Ba2BiTeO6 (space group Fm-3m); r2SCAN; bandgap calculated with spin–orbit coupling (SOC) 0.00 eV
MgGa2Al (space group Pnma); r2SCAN; stiffness matrix element C11 84.7 GPa; stiffness matrix element C12 45.0 GPa; stiffness matrix element C13 55.7 GPa; stiffness matrix element C22 121 GPa; stiffness matrix element C23 27.2 GPa; stiffness matrix element C33 132 GPa
BaScIO6 (space group P312); r2SCAN; O 2p electron count per atom (filled states) 5.0; centroid of the occupied O 2p PDOS (E_VBM = 0) -1.83 eV
SrMgRh2Ge2 (space group P4mm); r2SCAN; mean Bader basin volume V_Bader of Sr 20.8 Å^3; mean Bader basin volume V_Bader of Mg 12.2 Å^3; mean Bader basin volume V_Bader of Rh 19.4 Å^3; mean Bader basin volume V_Bader of Ge 25.9 Å^3